First-principles data

We ran r2SCAN on Nb2PtCu (space group I4/mmm) and found that its density of states within about 0.2 eV of the Fermi energy is 0.634 states/eV per atom, its mean carrier speed at the Fermi energy is 5.744 10⁵ m/s, its direction-averaged ωp is 6.480 eV, its Drude ħω_p (ab-plane component) is 6.837 eV, its free-carrier plasma energy in the c direction is 5.700 eV and its directionally averaged resistivity–mean free path product is 8.105 10⁻¹⁶ Ω m².
We ran PBEsol on monoclinic Ge1 Si1 Sn1 Sr2 (space group Pm, no. 6) and found that its density of states within about 0.2 eV of the Fermi energy is 0.353 states/eV per atom, its G_VRH is 28.27 GPa, its Young's modulus (Voigt–Reuss–Hill average) is 70.07 GPa, its isotropic Poisson ratio (VRH) is 0.239, its polycrystalline P-wave velocity is 4.096 km/s and its vt (polycrystal) is 2.399 km/s.
We ran WC on tetragonal Pt2 Rh1 Sn1 (space group P4/mmm, no. 123) (uniaxially strained by -2.4% along [110]) and found that its density of states within about 0.2 eV of the Fermi energy is 0.656 states/eV per atom and its mean carrier speed at the Fermi energy is 3.018 10⁵ m/s.
When Mg3TiIr4 (space group P4/mmm) is calculated with LDA, the density of states within about 0.2 eV of the Fermi energy is 0.411 states/eV per atom.
When Ba2CuO3 (space group Immm) (+1.5% biaxial strain in the (001) plane) is calculated with LDA, the density of states within about 0.2 eV of the Fermi energy is 0.117 states/eV per atom.
We ran r2SCAN on rhombohedral K1 Ru1 Se2 (space group R3m, no. 160) and found that its density of states within about 0.2 eV of the Fermi energy is 0.985 states/eV per atom and its mean carrier speed at the Fermi energy is 1.855 10⁵ m/s.
We ran r2SCAN on orthorhombic As1 Sc4 Se3 (space group Cmmm, no. 65) ((001) plane strained biaxially by +2%) and found that its density of states within about 0.2 eV of the Fermi energy is 0.487 states/eV per atom, its total energy per atom referenced to zero strain is 7.928 meV per atom and its mean in-plane normal stress in the tension-positive convention is 3.045 GPa.
When orthorhombic Ag2 Cd1 Se2 Si1 Te2 (space group Fmm2, no. 42) is calculated with LDA, the density of states within about 0.2 eV of the Fermi energy is 0.054 states/eV per atom.
We ran SOGGA on tetragonal Mn5 Sb1 Te2 (space group I4/mmm, no. 139) and found that its density of states within about 0.2 eV of the Fermi energy is 0.602 states/eV per atom, its electron spin polarization in an energy window around EF is -16.85 % and its maximum atom-resolved spin moment is 2.362 μ_B.
When tetragonal Fe2 Mn1 Ni1 (space group I4/mmm, no. 139) is calculated with LDA (remark: doubtful), the density of states within about 0.2 eV of the Fermi energy is 1.058 states/eV per atom, the mean carrier speed at the Fermi energy is 2.503 10⁵ m/s, the electron spin polarization in an energy window around EF is -22.91 % and the maximum atom-resolved spin moment is 1.905 μ_B.
When orthorhombic Pt1 Ta1 (space group Pmma, no. 51) (uniaxial ε_[001] = +2%, ε⊥ = 0) is calculated with LDA, the density of states within about 0.2 eV of the Fermi energy is 0.850 states/eV per atom and the mean carrier speed at the Fermi energy is 3.797 10⁵ m/s.
We ran WC on tetragonal Al1 Mg3 Sc4 (space group P4/mmm, no. 123) and found that its density of states within about 0.2 eV of the Fermi energy is 1.003 states/eV per atom.
We ran r2SCAN on orthorhombic Ir5 Re1 (space group Cmmm, no. 65) and found that its density of states within about 0.2 eV of the Fermi energy is 0.740 states/eV per atom.
We ran r2SCAN on orthorhombic N2 Nb1 Ti1 (space group Pmc21, no. 26) (constrained to the NbMoN2 lattice) and found that its density of states within about 0.2 eV of the Fermi energy is 0.608 states/eV per atom.
We ran PBEsol on orthorhombic N4 Ta1 V2 Zr1 (space group Pmm2, no. 25) and found that its density of states within about 0.2 eV of the Fermi energy is 0.527 states/eV per atom, its G_VRH is 199.3 GPa, its Young's modulus (Voigt–Reuss–Hill average) is 492.7 GPa, its isotropic Poisson ratio (VRH) is 0.236, its polycrystalline P-wave velocity is 8.014 km/s and its vt (polycrystal) is 4.712 km/s.
We ran MS2 on orthorhombic Pt2 Ta1 (space group Immm, no. 71) and found that its density of states within about 0.2 eV of the Fermi energy is 0.513 states/eV per atom and its mean carrier speed at the Fermi energy is 6.157 10⁵ m/s.